DFT results

Q: What does GGA-PBEsol give for a neutral interstitial oxygen atom (Oᵢ) in GaInNAs (Cm, no. 8) (supercell size: 32 atoms)?
A: The average DOS within approximately ±0.4 eV of the Fermi level is 0.138 states/eV per atom.

Task: estimate the HSE result for the neutral strontium vacancy (VSr) in Ta₄Sr₃O₁₂ (Im3̄, no. 204) (supercell size: 38 atoms).
Answer: average DOS within approximately ±0.4 eV of the Fermi level 0.133 states/eV per atom

Task: estimate the N12 result for a film, in (100) orientation, of Al₃Ag₄ (thickness ≈ 11 Å, indexed as {211} in the underlying cubic cell, Cu substituted for the outermost Ag).
Answer: average DOS within approximately ±0.2 eV of the Fermi level 0.350 states/eV per atom

Q: What does r²SCAN give for Au₅Pd₄Sc (P1̄, no. 2)?
A: The average DOS within approximately ±0.2 eV of the Fermi level is 0.295 states/eV per atom.

Task: estimate the HSE result for MoCr₃V₁₀Ti₂ (Pmmm, no. 47).
Answer: calculated energy band gap 0.00 eV

Task: estimate the rVV10 result for a free-standing 2D crystal of AlAsSiS (P3m1, no. 156) (3L) (remark: doubtful).
Answer: CBM depth below vacuum 4.71 eV

Q: What does LDA give for a neutral In vacancy (site 1 of 4) in In4Al4PAs7 (R3m) (48-atom cell, from the pure elements) (remark: doubtful: it includes the strain energy of another functional's geometry)?
A: The defect formation energy is 3.47 eV.

Task: estimate the HSE result for SnCsSbBr₆ (P312, no. 149).
Answer: calculated direct gap Eg,dir 3.277 eV

Task: estimate the PET-OMat-S (machine-learned potential) result for Pd₆Ca₂Sb₃ (P6̄2m, no. 189).
Answer: C44 22.12 GPa, Poisson's ratio (Hill) 0.408, polycrystalline longitudinal sound velocity 3.573 km/s, S-wave velocity of the polycrystalline material 1.410 km/s and Debye temperature (elastic) 171.2 K

Task: estimate the GGA-PBEsol result for Ir₅Mo (C2/m, no. 12).
Answer: average DOS within approximately ±0.2 eV of the Fermi level 0.722 states/eV per atom

Q: What does r²SCAN give for silicon-site phosphorus (PSi) (site 2 of 5) in Ge₆Si₅C (Pm, no. 6) (substitution level 1/10)?
A: The lattice parameter a is 6.603 Å, the b-axis length is 3.832 Å, the c lattice constant is 9.281 Å, the mean distance between the dopant and its 4 nearest neighbours is 2.376 Å and the volume change per atom is -0.438 %.

Task: estimate the LDA result for tellurium-site sulfur (STe) in AlZnCu₂Te₄ (I4̄2m, no. 121) (substitution level 1/16) (remark: doubtful: it includes the strain energy of another functional's geometry).
Answer: substitution energy E_sub -0.82 eV

Q: What does HSE give for ZnTi₄N₃ (P6₃/mmc, no. 194)?
A: The bulk modulus B is 205 GPa.

Q: What does HSE give for Ag substituting for Au (next to 6 Al and 4 Au) in Au3Al2 (Pnma) (1 in 24)?
A: The average DOS within approximately ±0.4 eV of the Fermi level is 0.196 states/eV per atom.

Q: What does r²SCAN give for a neutral N vacancy (site 1 of 2) in Hf5Al2N3 (R-3m) (40-atom cell)?
A: The average nearest-neighbor outward relaxation at the defect site is 0.048 Å and the largest host-atom relaxation distance is 0.048 Å.

Task: estimate the HSEsol result for a neutral C vacancy (next to 2 Nb, 2 Ta and 2 Ti) in TiNb2TaC4 (P4/mmm) (32-atom cell).
Answer: average DOS within approximately ±0.4 eV of the Fermi level 0.270 states/eV per atom

Task: estimate the r²SCAN result for SmSF (1 0 0) (P4/nmm, no. 129) (film thickness 3.9 Å).
Answer: CBM depth below vacuum 5.90 eV

Task: estimate the OFR2 result for a neutral Zr vacancy (6-fold site) in Zr2Mo2C3 (R3m) (28-atom cell, from the pure elements) (remark: doubtful: it includes the strain energy of another functional's geometry).
Answer: defect formation energy 4.57 eV

Task: estimate the GGA-PBEsol result for the (10-10) surface of Nb2CrFe3 (P63/mmc) (4.2 Å film).
Answer: mean nearest-neighbour distance 2.456 Å, distance between the top and bottom atomic planes of the slab 2.739 Å and minimum interatomic distance 2.326 Å

As measured, undoped PbS (Fm-3m) has a band gap of 0.41 eV (direct).
Q: What does rVV10 give for sulfur-site iodine (IS) in B1 lead monosulfide (substitution level 1/16)?
A: The calculated largest energy gap near the Fermi level is 0.396 eV and the calculated HOMO-LUMO gap is 0.000 eV.

Task: estimate the HSE result for MoW₂Nb₂Ta (0 1 0) (Cmmm, no. 65) (film thickness 11.4 Å).
Answer: calculated energy band gap 0.00 eV

Task: estimate the SevenNet-0 (machine-learned potential) result for Ge substituting for B in Ba4B2N4O (Cmce) (1 in 8).
Answer: substitution energy E_sub 3.40 eV

Q: What does MS1 give for aluminum-site germanium (GeAl) (next to 4 P) in Al₆P₅As (C222, no. 21) (x_Ge = 4.17%) (remark: doubtful)?
A: The net spin magnetization integrated over the cell is 0.246 Bohr magnetons and the maximum spin magnetic moment on a single atom is 0.033 Bohr magnetons.

Q: What does optPBE-vdW give for InCu₄La (F4̄3m, no. 216)?
A: The calculated HOMO-LUMO gap is 0.159 eV.

Task: estimate the r²SCAN+rVV10 result for V₂NiSe₄ (C2/m, no. 12).
Answer: average DOS within approximately ±0.2 eV of the Fermi level 0.677 states/eV per atom

Q: What does SCAN+rVV10 give for Pb₇S₃Se₄ (Cm, no. 8)?
A: The calculated largest energy gap near the Fermi level is 0.573 eV and the calculated HOMO-LUMO gap is 0.573 eV.

Q: What does r²SCAN+SOC give for La₂AsTe (1 1 0) (P4/mmm, no. 123) (film thickness 6.3 Å)?
A: The surface energy γ is 0.52 J m-2.

Task: estimate the GGA-PBEsol result for the (010) surface of Mg2CdZnO4 (Cm) (8.3 Å film).
Answer: surface energy γ 1.11 J m-2

Task: estimate the PET-OMat-S (machine-learned potential) result for MnCrV₃ (Cmcm, no. 63).
Answer: softest optical mode frequency at q = 0 (negative if unstable) 127.2 cm^-1

Task: estimate the rev-vdW-DF2 result for TiHfPt2Se8 (P2/m).
Answer: volume per atom 22.7 Å³/atom

Task: estimate the HSE result for silver-site cadmium (CdAg) (site 3 of 3) in Ag₅Zr (P4/mmm, no. 123) (substitution level 1/20).
Answer: substitution energy E_sub -0.24 eV

Q: What does r²SCAN give for SnIn₂PdPt₂Y₃ (0 1 0) (Amm2, no. 38) (film thickness 13.3 Å)?
A: The mean nearest-neighbour distance is 2.826 Å, the distance between the top and bottom atomic planes of the slab is 11.63 Å and the minimum interatomic distance is 2.722 Å.